Calculated properties

Within LDA+U, Tl2Ba2CuO6 [I4/mmm] (remark: doubtful) is found to have a D(E) averaged from about 0.4 eV below to about 0.4 eV above EF of 0.122 states/eV per atom.
trigonal GeSi₂ [P3̄m1] (+2.4% biaxial strain in the (0001) plane) was studied in GGA-PBE, where its calculated E_gap equals 0.45 eV.
Within GGA-PBEsol, K2NiF4-type strontium orthostannate [I4/mmm] (+2.4% biaxial strain in the (100) plane, other dimensions held) (remark: without LO-TO splitting) is found to have a highest Γ-point phonon frequency of 690 cm^-1.
Within GGA-PBE, Bi2PtSnO6 [R-3] is found to have a D(E) averaged from about 0.2 eV below to about 0.2 eV above EF of 0.283 states/eV per atom.